Simulation summary

## CCHC adsorbed on Rh(111) with an C precoverage of 4.0 nm⁻², 1.01 nm² cell
rev-vdW-DF2 results
remark: the layer rearranges into a higher form than its reference, and a lower one may exist
nearest-neighbour C_ads–Rh_surf distance: 1.94 angstrom
d_C–C of the adsorbed species: 1.44 angstrom
d(C–H) in the adsorbate: 1.09 angstrom